Calculated properties

Task: estimate the r²SCAN result for Zn at an interstitial site in cubic BAs (in the lowest form on its migration path) (remark: not checked against measurements).
Answer: relaxation volume (charge +2, Fermi level at the valence band top) 16.4 Å³ and relaxation volume (charge +2, Fermi level at the conduction band bottom) 14.2 Å³

Task: estimate the HSE result for a defect pair of a B atom occupying a Si lattice site and Na at an interstitial site in quartz (SiO₂) (space group P3₂21, trigonal) (in its lowest form at each charge) (remark: not checked against measurements).
Answer: relaxation volume (charge +1, Fermi level at the valence band top) 6.2 Å³ and relaxation volume (charge +1, Fermi level at the conduction band bottom) 23.0 Å³

Task: estimate the r²SCAN result for Be at an interstitial site in InP (in the lowest form on its migration path) (remark: a rival form or path lies close; this method missed its lab check).
Answer: relaxation volume (charge +2, Fermi level at the valence band top) 11.8 Å³ and relaxation volume (charge +2, Fermi level at the conduction band bottom) 39.2 Å³

Task: estimate the HSE result for a Sn atom occupying a Zn lattice site in zinc-blende ZnS (in its lowest form at each charge) (remark: not checked against measurements).
Answer: relaxation volume (charge +2, Fermi level at the valence band top) 18.9 Å³, relaxation volume (charge +2, Fermi level at the conduction band bottom) 39.2 Å³, slope of the formation energy with tensile biaxial strain in the (001) plane (charge +2, Fermi level at the valence band top) -73 meV/% and slope of the formation energy with tensile strain under uniaxial stress along [110] (charge +2, Fermi level at the valence band top) -37 meV/%

Task: estimate the DD-r2SCAN result for Be on Ga's site next to interstitial Li in beta-Ga2O3 (space group C2/m) (in its lowest form at each charge) (remark: not checked against measurements).
Answer: relaxation volume (charge 0) 1.0 Å³, slope of the formation energy with tensile biaxial strain in the (001) plane (charge 0) 0 meV/% and slope of the formation energy with tensile strain under uniaxial stress along [100] (charge 0) -94 meV/%

Task: estimate the HSE result for a defect pair of a Ge atom occupying an In lattice site and a Mg atom occupying an In lattice site in c-In₂O₃ (in its lowest form at each charge) (remark: not checked against measurements).
Answer: relaxation volume (charge 0) -14.9 Å³, slope of the formation energy with tensile biaxial strain in the (001) plane (charge 0, minimum over orientations) 155 meV/%, slope of the formation energy with tensile biaxial strain in the (001) plane (charge 0, maximum over orientations) 167 meV/%, slope of the formation energy with tensile strain under uniaxial stress along [110] (charge 0, minimum over orientations) 32 meV/% and slope of the formation energy with tensile strain under uniaxial stress along [110] (charge 0, maximum over orientations) 81 meV/%

Q: What does r²SCAN give for interstitial C in TaN (space group P-62m) (another low site, C takes a site of N and pushes that atom out, C next to 5 Ta, host N displaced off the lattice sites, 0.02 Å from the nearest ideal N site, displaced host atom 3.9 Å away) (remark: rough, from a coarse k-mesh)?
A: The relaxation volume is 7.6 Å³.

Task: estimate the r²SCAN result for N on P's site next to Zn on Ga's site in zinc-blende GaP (space group F-43m) (in its lowest form at each charge) (remark: not checked against measurements).
Answer: relaxation volume (charge -1, Fermi level at the valence band top) -22.4 Å³, relaxation volume (charge -1, Fermi level at the conduction band bottom) -19.4 Å³, slope of the formation energy with tensile biaxial strain in the (001) plane (charge -1, Fermi level at the valence band top) 141 meV/%, slope of the formation energy with tensile strain under uniaxial stress along [110] (charge -1, Fermi level at the valence band top, minimum over orientations) 65 meV/% and slope of the formation energy with tensile strain under uniaxial stress along [110] (charge -1, Fermi level at the valence band top, maximum over orientations) 73 meV/%